When gaseous IrCp(CO)(NH3) (name: ammine(carbonyl)(cyclopentadienyl)iridium) is calculated with ωB97M-V without VV10//ωB97X-D3(BJ) (remark: not checked against measurements), the static electronic polarizability (α_xx + α_yy + α_zz)/3 is 17.3 Å3.
We ran optB88-vdW//rev-vdW-DF2 on an adlayer of atomic H on Al-terminated γ-TiAl(110) (1.37 nm² cell) (remark: not checked against measurements) and found that its integral formation energy per adsorbate at 13.1 nm⁻², referred to gaseous H₂ is -0.33 eV, its integral formation energy per adsorbate at 17.5 nm⁻², referred to gaseous H₂ is -0.27 eV, its integral formation energy per adsorbate at 21.9 nm⁻², referred to gaseous H₂ is -0.22 eV and its integral formation energy per adsorbate at 23.4 nm⁻², referred to gaseous H₂ is -0.21 eV.
We ran HSE06-D3(BJ)//r2SCAN+rVV10 with a CCSD(T) cluster correction on the reaction Cl* + H* → HCl(g) (recombinative desorption) at neighbouring atoms of two dimers in one row (Si-Cl and Sn-H) on otherwise H-covered Si(001)-2×1 (2.36 nm² cell) (remark: not checked against measurements) and found that its energy change of reaction up to the adsorbed products is 2.27 eV.
We ran PBEsol on HSE06 geometries on an O vacancy (charge 0; 0.9 Å into the amorphous HfO2 from the interface; nearest its centre are Si at 1.4 Å, Hf at 1.9 Å and O at 2.5 Å) in a stack of HfO₂/Si(001) (remark: atoms' shifts narrowly missed their lab check; one small model of the interface) and found that its initial-state contribution to the defect-induced Si 2p binding-energy shift of an atom 1.4 Å from the defect's center is -0.63 eV, its initial-state contribution to the defect-induced Hf 4f binding-energy shift of an atom 1.9 Å from the defect's center is 0.31 eV, its initial-state contribution to the defect-induced O 1s binding-energy shift of an atom 2.5 Å from the defect's center is -0.07 eV, its initial-state contribution to the defect-induced O 1s binding-energy shift of an atom 2.6 Å from the defect's center is -0.23 eV, its initial-state contribution to the defect-induced O 1s binding-energy shift of an atom 2.7 Å from the defect's center is 0.16 eV and its initial-state contribution to the defect-induced Si 2p binding-energy shift of an atom 3.0 Å from the defect's center is -0.05 eV.
When an O atom (in C5HF6O2; bonded to C; accepting an H bond from O) of reacted hexafluoroacetylacetone (enol) (split into C5HF6O2 (on Ga and O) and H (on O)) on clean β-Ga₂O₃(010) slab (at a coverage of 0.73/nm²) is calculated with r2SCAN on r2SCAN+rVV10 geometries (remark: the surface is metastable, as it has a lower form; other products may be lower), the ground-state Bader charge of O is -1.16 e, the Bader atomic charge q(O) in the core-hole final state, hole charge counted is -0.69 e and the extra electrons in the adsorbate's Bader volumes with the core hole relative to the ground state (overestimate of charge transfer) is 0.30.
We ran CCSD(T)//PBE0-D3(BJ) on the gas-phase reaction [Ga(OtBu)]2 → 2 Ga(OtBu) (remark: not checked against measurements) and found that its dissociation enthalpy at 298 K is 118.3 kJ/mol.
We ran HSE06 (partly with r2SCAN force constants) + T-matrix and Boltzmann transport on sodium in an interstitial position (Naᵢ) in 3C-SiC (1E20 defects/cc, defect charge +1, free-carrier scattering off) (remark: the same calculation in r2SCAN missed its lab check on dopants that give free carriers; the defect's scattering is probably a little low) and found that its ⟨τ_ph-def⁻¹⟩ at 2 THz (IFC perturbation only) is 0.097 ns⁻¹, its ⟨τ_ph-def⁻¹⟩ at 3 THz (IFC perturbation only) is 0.56 ns⁻¹, its ⟨τ_ph-def⁻¹⟩ at 4 THz (IFC perturbation only) is 2.1 ns⁻¹, its ⟨τ_ph-def⁻¹⟩ at 6 THz (IFC perturbation only) is 13 ns⁻¹, its ⟨τ_ph-def⁻¹⟩ at 8 THz (IFC perturbation only) is 59 ns⁻¹ and its ⟨τ_ph-def⁻¹⟩ at 12 THz (IFC perturbation only) is 180 ns⁻¹.
When an O atom (bonded to 4 In; 3.24 Å from the defect) at interstitial H (charge +1; as a hydroxyl; nearest metals Zn at 2.5 Å, Zn at 2.5 Å, In at 2.8 Å, In at 2.9 Å and In at 3.1 Å) in amorphous indium zinc oxide with an atomic In:Zn ratio of 1:1 is calculated with HSE06 on r2SCAN geometries (remark: such values missed their lab check; a learned potential made the glass), the NQCC C_Q for ¹⁷O is -1.72 MHz.